DFT results

At the r2SCAN level, tetragonal Sr2RuRh3Si4 [P-4m2, #115] shows an elastic shear modulus of 70.5 GPa, a modulus of elasticity of 168 GPa, a Poisson's ratio of 0.19, a mass density of 6.41 g/cc, a K of 76.8 GPa and a universal anisotropy index A^U of 1.2.
At the r2SCAN level, tetragonal Li2VPN4 [I-4, #82] shows a splitting of the top two valence bands of 0.49 eV.
At the r2SCAN level, Ti4MoN4 [I4/m] shows a bare conduction-electron plasma energy E_p of 3.66 eV, an unscreened plasma energy (minimum over polarisation directions) of 2.46 eV, a lowest volume plasmon energy E_p of 13.42 eV, a localized surface plasmon resonance quality factor −ε_1/ε_2 at 633 nm of 0.01, a solar absorptance α_s (opaque) of 38 % and a luminous transmittance of a 10 nm thick film of 19 %.
According to r2SCAN+rVV10, C12H24HgI2O6 [C2/m] has an average atomic basin volume of mercury from Bader analysis of 21.9 Å³, an average atomic basin volume of hydrogen from Bader analysis of 6.8 Å³, an average atomic basin volume of carbon from Bader analysis of 7.2 Å³, an average atomic basin volume of oxygen from Bader analysis of 12.4 Å³ and an average atomic basin volume of iodine from Bader analysis of 51.6 Å³.
According to r2SCAN, Ca2InGa2 [C2/m] has a V_zz at the In nucleus of 5.12 ×10²¹ V/m², an EFG asymmetry parameter η at the In site of 0.76, a magnitude of e²qQ/h at the In site of 95.5 MHz and a highest pure quadrupole resonance frequency of indium of 15.1 MHz.
At the r2SCAN level, orthorhombic BaSn2O3 [Pnna, #52] shows a hole effective mass along [010] of 0.35 m₀, an effective mass of holes in the a direction of 0.65 m₀ and a hole effective mass along the c axis of 1.7 m₀.
At the r2SCAN level, telluropalladinite (Pd9Te4) shows a small-sphere absorption in water over the 400–700 nm range of 21 μm²/μm³ and a small-sphere absorption in water over the 700–1350 nm range of 4.5 μm²/μm³.
According to r2SCAN+rVV10, orthorhombic Rb2TlAlAs2 [Ibam, #72] has a ΔE_f of -0.51 eV per atom.